{"formula": "WC (tungsten monocarbide)", "sg": "P-6m2", "case": "interstitial N atom (N_i), most stable site, N takes a site of C and pushes that atom out, N next to 1 C, host C displaced off the lattice sites, N taken from NH3 with release of H2", "xc": "PBEsol on rescaled r2SCAN geometries", "remark": "not checked against measurements", "solution energy (without zero-point energy) [eV]": 4.96, "solution energy (with zero-point energy from r2SCAN) [eV]": 4.61}
{"formula": "a-HfO2 with each replaced O exchanged for 2 F, 0.8 per nm², starting from the bare surface", "case": "recoil ejection of Hf from the surface, kick along the outward normal to the Hf atom, which has 5 Hf-O and 1 Hf-F bonds to the surface and lies 1.08 Å below the highest atom, 1.19 nm² cell at 0 K", "xc": "RPBE on r2SCAN geometries", "remark": "not checked against measurements; a learned potential made the glass", "frozen-atom removal energy (to take neutral Hf far away with every atom frozen) [eV]": 22.48}
{"formula": "Ga2O3 (amorphous)", "case": "reaction Ga-O + H2S → Ga-SH + H-O of one molecule with one Ga-O bond, at one 1.85 Å bond picked as typical, with the attacked Ga bonded to 5 O, and the leaving O to 2 Ga at an angle of 126° to the bond", "xc": "PBE0-D3(BJ) on r2SCAN+rVV10 geometries", "remark": "a learned potential made the glass; the attacked bond doesn't fully break", "computed gap of the cell at Γ (at the transition state) [eV]": 4.12, "computed gap of the cell at Γ (in the product) [eV]": 3.97}
{"formula": "Ru(0001) with 0.25 ML of O in hcp hollows, (2×2)", "case": "band of the Ru-F stretch of F bonded to Ru and W (mixed with the skeletal bend at W bonded to five F and O; 2 modes per cell) at the reacting site after the step WF6 → WF5* + F*, 1.0 nm² cell", "xc": "r2SCAN+rVV10", "remark": "not checked against measurements; the product may have lower forms", "infrared intensity (per cell, field normal to the surface) [km/mol]": 1.1}
{"formula": "In–O bond cleavage in In(OH)2(H2O)-OIn(OH)2(H2O) (a cluster model of In2O3) by NH3 in aqueous solution", "case": "3 further explicit waters, etchant at 1 mol/L, an alternative to the lowest path found, a path on which the metal first binds the new group", "xc": "r2SCAN-D4/SMD//B3LYP-D4", "remark": "this method missed its lab check; the metal has fewer neighbors than in many solids, so may react far more easily than its film; the metal may hold too few waters; ωB97M-V's barriers on metals are below measured ones; forms with a further bridge, which can be much lower, were left out", "Gibbs energy barrier at 25 °C (largest rise from the reactants or any minimum reached first) [kJ/mol]": 41.4}
{"formula": "bare (0001)-oriented β-Si3N4 surface", "case": "O atom (in CO; bonded to C) of reacted Mo(CO)6 (split into C5MoO5 (on N and Si) and CO (on N and Si)), coverage 0.67 per nm²", "xc": "HSE06 ΔSCF on r2SCAN+rVV10 geometries", "remark": "not checked against measurements; the surface is metastable, as it has a lower form; other products may be lower; less sure, as electrons probably drifted into a level that the hole pulls down", "core-level O 1s binding-energy shift (relative to O bonded to C in gaseous hexacarbonylmolybdenum) [eV]": -3.08}
{"formula": "4H-carborundum", "case": "vacancy–P defect pair (V_Si–P_Si), on the hexagonal site of Si and the quasi-cubic site of Si, net spin 2 μB at charge +1 and 3 μB at charge 0, in a metastable form at charge +1", "xc": "r2SCAN meta-GGA", "remark": "the same atoms are lower as another defect; may be a broken-symmetry spin state; the spin is unsure; such values missed their lab check", "relaxation energy (charge +1, from the geometry of charge 0) [eV]": 0.24, "Huang Rhys factor (charge +1, from the geometry of charge 0)": 3.5, "effective phonon energy (charge +1, along the +1/0 configuration coordinate) [meV]": 54, "relaxation energy (charge 0, from the geometry of charge +1) [eV]": 0.23, "Huang Rhys factor (charge 0, from the geometry of charge +1)": 3.5, "effective phonon energy (charge 0, along the +1/0 configuration coordinate) [meV]": 53}
{"formula": "an Al vacancy near the interface of SiO2 on the polar faces of Al0.25Ga0.75N", "case": "5.9 Å into the Al0.25Ga0.75N from interface 1, the metal face, (0001), of Al0.25Ga0.75N against SiO2, at a site bonded to 4 N", "xc": "HSE06 hybrid DFT", "remark": "one site in one model; the defect moves or rebonds away from this site", "net spin moment (charge state +4) [μB]": 1, "shortest distance across the vacancy, N-N (charge state +4) [Å]": 1.27, "largest Hirshfeld spin of one atom, on N (charge state +4) [μB]": 0.74}
{"formula": "SiGe (F-43m) with a substitutional beryllium concentration of 1.5×10²¹ cm⁻³ (6.25% of the silicon sublattice)", "case": "ordered alloy, periodic array of neutral dopants, at the undoped r2SCAN lattice, no spin-orbit coupling", "xc": "HSE06 on r2SCAN geometries", "remark": "not checked against measurements", "band velocity relative to the undoped band's (corrected for the array's band folding, at the Fermi surface)": 1.01, "spectral weight kept by the unfolded band (at the Fermi surface) [%]": 81, "share of the band on Be (at the Fermi surface) [%]": 3.4, "share of the band on the replaced atom before doping (at the Fermi surface) [%]": 2.6}
{"formula": "LaF3 (0001)", "case": "ligand transfer F* + Zn(C2H5)2 → C2H5* + ZnF(C2H5), which hands C2H5 to a top La atom (originally bonded to 9 F), 1.33 nm² cell", "xc": "ωB97M-V//r2SCAN+rVV10", "remark": "r2SCAN+rVV10 missed its lab check on barriers; a lower path may exist; the barrier may be largely the molecule's release from another site", "activation barrier (from the adsorbed state) [eV]": 1.86, "transition-state energy (relative to the separated reactants) [eV]": 1.06, "reverse barrier (from the adsorbed products) [eV]": 0.22, "overall barrier (largest rise from any state to a later one, desorption included) [eV]": 2.58}
{"formula": "GaSb", "sg": "F-43m", "case": "in shear on (111) along [1-10], other stresses relaxed", "xc": "r2SCAN meta-GGA", "strain energy (at 1.4% shear strain) [meV/atom]": 0.5, "strain energy (at 3.5% shear strain) [meV/atom]": 3.2, "strain energy (at 7% shear strain) [meV/atom]": 12.6, "strain energy (at 10.5% shear strain) [meV/atom]": 27.8, "strain energy (at 14% shear strain) [meV/atom]": 48.3, "strain energy (at 17.5% shear strain) [meV/atom]": 73.3}
{"formula": "hydroxylated (001) face of anatase-phase TiO2 bearing 4.7 terminal OH groups per square nanometer", "case": "Ti atom (in C12H21O2Ti; bonded to 2 O and 5 C, and to O of the surface) of the adsorbed product of the step O-H* + Ti(C5Me5)(OMe)3 → O-Ti(C5Me5)(OMe)2* + MeOH, coverage 0.78 per nm²", "xc": "PBEsol ΔSCF on r2SCAN+rVV10 geometries", "remark": "its lab check passed, but had no case like this; the real surface's full reconstruction is left out; its calibration, in a metal, may not carry over; the product may have lower forms; less sure for a transition metal in a compound", "core-level Ti 2p3/2 binding energy (from the vacuum level of the adsorbate-free surface, calibrated to one measured line) [eV]": 461.70}